Computed values

Ga5IrTi6 (Immm)
functional: r2SCAN meta-GGA
ΔHf: -0.6 eV per atom

Hf3Si2 (P4/mbm)
functional: r2SCAN meta-GGA
stiffness matrix element C11: 315 GPa
stiffness matrix element C12: 62.7 GPa
stiffness matrix element C13: 97.5 GPa
stiffness matrix element C33: 214 GPa
stiffness matrix element C44: 125 GPa
stiffness matrix element C66: 95.5 GPa

In3Nb4Hf2C3 (C2/c)
functional: r2SCAN meta-GGA
5p-projected electron count per In site in the occupied bands: 2.2
EF-referenced center of mass of the occupied In 5p partial DOS: -3.20 eV
2p-projected electron count per C site in the occupied bands: 3.2
EF-referenced center of mass of the occupied C 2p partial DOS: -4.47 eV

In3Y2CeTe6 (C2/m)
functional: r²SCAN+rVV10
hole effective mass mh* normal to the (001) plane: 0.15 m_e
mh* (∥ a): 0.22 m_e
b-axis hole effective mass: 0.22 m_e

Tl2TiBr2Cl4 (C2/m)
functional: r²SCAN+rVV10
mean Bader basin volume V_Bader of Tl: 29.7 Å3
mean Bader basin volume V_Bader of Ti: 8.4 Å3
mean Bader basin volume V_Bader of Br: 31.7 Å3
mean Bader basin volume V_Bader of Cl: 27.7 Å3

IrRuNb6 (Pm-3)
functional: r2SCAN meta-GGA
DOS at the Fermi level: 0.53 per eV per atom

CuMn2P2O8 (P-1)
functional: r²SCAN+U
Curie point: 59 K
T_MFA: 116 K
θCW: -50 K
magnon bandwidth: 92 meV
magnon stiffness: 14 meV Å²
exchange constant A: 0.33 pJ/m

Cr7V (I4/mmm)
functional: r2SCAN meta-GGA
remark: metallic, and in good metals electrons carry most of the heat
B/G: 1.14
P-wave velocity VP: 6.16 km/s
shear sound velocity: 3.92 km/s
average elastic wave velocity vm: 4.31 km/s
θD: 546 K
minimum lattice thermal conductivity: 1.4 W m⁻¹ K⁻¹

wurtzite MnS
functional: HSE06 hybrid DFT
calculated band gap: 3.9 eV

Bi2Na2K3Rb (P3m1)
functional: r²SCAN+rVV10
me* (DOS): 0.10 m_e
conduction band effective density of states Nc at room temperature: 8.4e+17 cm⁻³
energy of the next conduction band above the lowest one: 1.74 eV
hole effective mass: 1.9 m_e
mdh*: 3.0 m_e
effective density of states for holes at room temperature: 1.3e+20 cm⁻³

SrUO8Se2 (P-1)
functional: r2SCAN meta-GGA
valence-band separation Ev1 − Ev2: 0.02 eV

CsBrF4 (C2/c)
functional: r2SCAN meta-GGA
energy above the ground-state hull: 7 meV per atom
atomization energy per atom: 2.67 eV per atom
theoretical density: 3.75 g/cm3

La4GeSb2Se (P2/m)
functional: r²SCAN+rVV10
volume-specific absorption cross-section σ_abs/V of a small sphere in H₂O (400–700 nm): 13 μm²/μm³
volume-specific absorption cross-section σ_abs/V of a small sphere in H₂O (700–1350 nm): 6.8 μm²/μm³

Ba2CdRuO6 (C2/m)
functional: r2SCAN meta-GGA
mean Bader basin volume V_Bader of Ba: 22.4 Å3
mean Bader basin volume V_Bader of Cd: 12.9 Å3
mean Bader basin volume V_Bader of Ru: 9.1 Å3
mean Bader basin volume V_Bader of O: 12.8 Å3

Ga3Ir2V3 (P-62m)
functional: r2SCAN meta-GGA
ΔHf: -0.4 eV per atom

Nb5Mn4Fe (P4/mmm)
functional: r2SCAN meta-GGA
slope of ln(magnetic moment) vs. ln(volume): 2.53
hydrostatic bulk modulus: 219 GPa